{"compound": "Co2PtPdSi2", "space_group": "No. 115", "system": "+3% axial strain in the [001] direction", "method": "PBEsol", "near-Fermi-level density of states (DOS, window half-width ≈ 0.2 eV) [states/eV per atom]": 0.524, "strain energy per atom [meV atom⁻¹]": 10.28, "longitudinal stress in uniaxial tension (+) or compression (−) [GPa]": 7.787}
{"compound": "PdSi", "space_group": "No. 216", "system": "at 12 GPa", "method": "PBEsol", "near-Fermi-level density of states (DOS, window half-width ≈ 0.2 eV) [states/eV per atom]": 0.401, "average Fermi velocity [10⁵ m/s]": 10.39}
{"compound": "IrAl3", "space_group": "R-3m", "system": "-0.8% uniaxial strain along [1-100]", "method": "LDA", "near-Fermi-level density of states (DOS, window half-width ≈ 0.2 eV) [states/eV per atom]": 0.392}
{"compound": "RbC8", "space_group": "No. 191", "system": "under biaxial strain of +3% in the (0001) plane, other dimensions fixed", "method": "PBEsol", "near-Fermi-level density of states (DOS, window half-width ≈ 0.2 eV) [states/eV per atom]": 0.233, "strain energy per atom [meV atom⁻¹]": 45.93, "mean in-plane normal stress in the tension-positive convention [GPa]": 17.66}
{"compound": "Ni2In3", "space_group": "No. 164", "system": "(11-20) in-plane biaxial strain of +1%", "method": "PBEsol", "near-Fermi-level density of states (DOS, window half-width ≈ 0.2 eV) [states/eV per atom]": 0.329, "mean in-plane normal stress in the tension-positive convention [GPa]": 1.854}
{"compound": "Mn2FeNi", "space_group": "P4/mmm", "system": "+1% biaxial strain in the (100) plane", "method": "PBE", "remark": "doubtful", "near-Fermi-level density of states (DOS, window half-width ≈ 0.2 eV) [states/eV per atom]": 1.491, "average Fermi velocity [10⁵ m/s]": 2.502, "strain energy per atom [meV atom⁻¹]": 2.335, "mean in-plane normal stress in the tension-positive convention [GPa]": 3.677}
{"compound": "La3Si2", "space_group": "No. 127", "system": "under biaxial strain of -2.4% in the (001) plane, other dimensions fixed", "method": "SCAN", "near-Fermi-level density of states (DOS, window half-width ≈ 0.2 eV) [states/eV per atom]": 0.975}
{"compound": "CaY6Li", "space_group": "P-6m2", "method": "PBEsol", "near-Fermi-level density of states (DOS, window half-width ≈ 0.2 eV) [states/eV per atom]": 1.938}
{"compound": "BaZn4Si3", "space_group": "P4/mmm", "method": "PBE", "near-Fermi-level density of states (DOS, window half-width ≈ 0.2 eV) [states/eV per atom]": 0.229}
{"compound": "CaF2-type NiSi2", "method": "r²SCAN", "near-Fermi-level density of states (DOS, window half-width ≈ 0.2 eV) [states/eV per atom]": 0.272, "average Fermi velocity [10⁵ m/s]": 6.748, "Hill-averaged shear modulus G_H [GPa]": 59.01, "aggregate Young's modulus Y (VRH) [GPa]": 157.9, "elastic stiffness c11 [GPa]": 205.6, "elastic stiffness c12 [GPa]": 141.2}
{"compound": "Fe2Co", "space_group": "R32", "system": "-0.75% biaxial strain in the (0001) plane", "method": "PBEsol", "near-Fermi-level density of states (DOS, window half-width ≈ 0.2 eV) [states/eV per atom]": 1.400, "mean in-plane normal stress in the tension-positive convention [GPa]": -5.288}
{"compound": "AlB2-type ZrB2", "method": "r²SCAN", "near-Fermi-level density of states (DOS, window half-width ≈ 0.2 eV) [states/eV per atom]": 0.095}
{"compound": "Ba2BiNbO6", "space_group": "No. 123", "system": "at 8 GPa", "method": "r²SCAN", "near-Fermi-level density of states (DOS, window half-width ≈ 0.2 eV) [states/eV per atom]": 0.129}
{"compound": "SiGe", "space_group": "No. 13", "system": "(001) in-plane biaxial strain of +1.5%", "method": "PBE", "near-Fermi-level density of states (DOS, window half-width ≈ 0.2 eV) [states/eV per atom]": 0.398, "strain energy per atom [meV atom⁻¹]": 4.009, "mean in-plane normal stress in the tension-positive convention [GPa]": 2.460}
{"compound": "Co2Ni2SiGe3", "space_group": "No. 6", "system": "-2% axial strain in the [010] direction", "method": "r²SCAN", "near-Fermi-level density of states (DOS, window half-width ≈ 0.2 eV) [states/eV per atom]": 0.353}
{"compound": "Ti2NbS2Se4", "space_group": "No. 156", "method": "PBE", "near-Fermi-level density of states (DOS, window half-width ≈ 0.2 eV) [states/eV per atom]": 0.410}